DFT results

When the initial uptake of tricarbonyl(1,3-cyclohexadiene)ruthenium after the inhibitor butanal (100 Pa; a full layer wherever it stays) on bare TiN(100) substrate compared with an amorphous Si3N4 substrate exposing 4.3 NH2 and 4.3 NH sites per nm² (precursor gas at 10 Pa) is calculated with transition-state theory on optB88-vdW//r2SCAN+rVV10 (no better than guessing on published processes) (remark: r2SCAN+rVV10 missed its lab check on sticking probabilities; first steps on ideal surfaces, not a film's selectivity; one patch of a glass that a learned potential made; the slab has a lower form; this approach missed its lab check on selectivity; uptake on TiN(100) may be too low), the decades of uptake selectivity, TiN(100) over Si3N4, at 150 °C is -42.2, the decades of uptake selectivity, TiN(100) over Si3N4, at 250 °C is -34.5 and the decades of uptake selectivity, TiN(100) over Si3N4, at 350 °C is -29.3.